crystal  space group  method  modulus of rigidity [GPa]  Young's modulus [GPa]
Hf<sub>3</sub>Al<sub>7</sub>Si<sub>2</sub>  No. 119  DFT (r2SCAN)  102  238
SiTe<sub>2</sub>O<sub>8</sub>  No. 4  r2SCAN+rVV10  95  217
ordered ZnAs<sub>0.5</sub>P<sub>0.5</sub>  No. 19  r2SCAN+rVV10  50  125
LiNb<sub>6</sub>Ir  No. 200  DFT (r2SCAN)  73  193